compound & case & functional & remark & trap energy above the o-Hf$_{0.5}$Zr$_{0.5}$O$_{2}$ valence band maximum, +2/+1 transition [eV] \\
\hline
Zr on Si's site near the interface of orthorhombic Hf0.5Zr0.5O2(100) on amorphous SiO2 & 1.1 Å into the amorphous SiO2 from interface 1, at a site bonded to 4 O & TASK & one site in one model; a metastable level in HSE06; involves a charge at which the stack's own anions bond to each other; the same calculation in HSE06 missed its lab check & 0.92 \\